Calculated properties

rev-vdW-DF2 gives Li2GeWS6 (R3) (remark: doubtful: it includes the strain energy of another functional's geometry) a formation energy from the elements of -0.7 eV atom⁻¹.

SevenNet-l3i5 (machine-learned potential) predicts that ordered PbZr0.5Hf0.5O3 (P4mm) (remark: without LO-TO splitting) has a highest phonon wavenumber at q = 0 (without LO–TO splitting) of 716 cm^-1.

GGA-PBE predicts that silica (P6322) (+1.2% isotropic strain within the (0001) plane) has a CBM effective mass of 0.57 m0. Measurements on SiO2 (amorphous) find an electron mass of 0.5 m_e (film, tunnelling effective mass, thermally grown thin oxide, Fowler-Nordheim tunnelling).

GGA-PBE predicts that ordered Sn0.5Ge0.5N (I-42d) (P = 4 GPa) has a mean atomic volume of 14 Å^3/atom.